DFT results

The (11-20) surface of 2H-LiNbS2 [P63/mmc] (8.3 Å film) was studied in LDA, where its electron affinity equals 4.19 eV. Within PBEsol, a (001) film of MoW (thickness ≈ 13 Å, indexed as {110} in the underlying cubic cell) (remark: doubtful: the average over energy may be far from the value at the Fermi level itself, and can even change the other way) is found to have an electronic DOS in a window of about ±0.2 eV centered on the Fermi energy of 0.670 states/eV per atom. Within PBEsol, fcc Hf(110) (14.0 Å thick film) is found to have an E_vac − EF of 3.40 eV. When Hf (hcp, P63/mmc) is measured, the work function is 3.9 eV (photoemission). Within LDA (VWN), a (001) film of Au (around 12 Å in thickness) is found to have an electronic DOS in a window of about ±0.2 eV centered on the Fermi energy of 0.295 states/eV per atom.